Simulation summary

BiScTe3 [R3m], Mg on Sc's site, in the growth that favours it most | r2SCAN+rVV10 with HSE06 band edges | formation energy ΔEf with the Fermi level at the center of the bandgap -0.12 eV
AlZnSbTe [R3m], Li incorporated on the Zn sublattice (LiZn), at the chemical potential limit most favorable to the defect | r2SCAN+rVV10 with HSE06 band edges | formation energy ΔEf with the Fermi level at the center of the bandgap 0.10 eV
Sc₃YO₆ [Ia3̄], Sc on the Y site (ScY), at the chemical potential limit most favorable to the defect | r2SCAN with HSE06 band edges (remark: Its formation energy is below zero at every Fermi level, so either the crystal takes up this defect in bulk, or a competing phase that would limit it isn't listed) | formation energy ΔEf with the Fermi level at the center of the bandgap -0.22 eV
Y4C7 [P21/c], P on C's site, site 2a at 0 0 0, in the growth that favours it most | r2SCAN with HSE06 band edges (remark: Its formation energy is below zero at every Fermi level, so either the crystal takes up this defect in bulk, or a competing phase that would limit it isn't listed) | formation energy ΔEf with the Fermi level at the center of the bandgap -0.32 eV
LaSi2P6 [Cmc21], P vacancy, site 4a at 0 0.08 0.72, in the growth that favours it most | r2SCAN with HSE06 band edges | formation energy ΔEf with the Fermi level at the center of the bandgap 1.93 eV
Ag3PS4 [Pmn21], As on S's site, site 4b at 0.22 0.66 0.57, in the growth that favours it most | r2SCAN with HSE06 band edges (remark: further charges may be stable) | formation energy ΔEf with the Fermi level at the center of the bandgap 0.95 eV
BiIn3S4 [Cc, no. 9], erbium-for-indium substitution, 4a site (0.28, 0.08, 0.63), most favorable growth conditions for the defect | r2SCAN+rVV10 with HSE06 band edges (remark: further charges may be stable) | formation energy ΔEf with the Fermi level at the center of the bandgap 0.55 eV
SnCa₂ [Pnma], interstitial H (Hᵢ), at the chemical potential limit most favorable to the defect | r2SCAN with HSE06 band edges | formation energy ΔEf with the Fermi level at the center of the bandgap 0.58 eV
TaZn₂N₃ [Cmc2₁], N self-interstitial (Nᵢ), in equilibrium with the competing phases the host would decompose into | r2SCAN with HSE06 band edges | formation energy ΔEf with the Fermi level at the center of the bandgap 3.25 eV
Bi₂GeSe₄ [R3̄m], Bi-site vacancy (VBi), at the chemical potential limit most favorable to the defect | r2SCAN+rVV10 with HSE06 band edges (remark: further charges may be stable) | formation energy ΔEf with the Fermi level at the center of the bandgap 0.49 eV
Cd₂SeS [P4̄m2], S self-interstitial (Sᵢ), at the chemical potential limit most favorable to the defect | r2SCAN+rVV10 with HSE06 band edges | formation energy ΔEf with the Fermi level at the center of the bandgap 1.44 eV
ZnMg₃O₄ [P4/mmm], Mg self-interstitial (Mgᵢ), at the chemical potential limit most favorable to the defect | r2SCAN with HSE06 band edges (remark: further charges may be stable) | formation energy ΔEf with the Fermi level at the center of the bandgap 6.54 eV
Ga₃CuAs₂Te₂ [P4̄m2], Ga on the Cu site (GaCu), at the chemical potential limit most favorable to the defect | r2SCAN+rVV10 with HSE06 band edges (remark: further charges may be stable) | formation energy ΔEf with the Fermi level at the center of the bandgap 1.23 eV
Sn₃Zn₃Cu₆Se₄S₈ [Cm], Al incorporated on the Zn sublattice (AlZn), 2a site (0.18, 0, 0.84), most favorable growth conditions for the defect | r2SCAN with HSE06 band edges | formation energy ΔEf with the Fermi level at the center of the bandgap 0.53 eV
BeGeN2 [Pna21], N vacancy, site 4a at 0.07 0.12 0.37, in equilibrium with the phases into which the crystal would decompose | r2SCAN with HSE06 band edges (remark: further charges may be stable) | formation energy ΔEf with the Fermi level at the center of the bandgap 2.24 eV
luzonite-type Ga₃InN₄, Ga-site vacancy (VGa), in equilibrium with the competing phases the host would decompose into | r2SCAN with HSE06 band edges (remark: further charges may be stable) | formation energy ΔEf with the Fermi level at the center of the bandgap 6.00 eV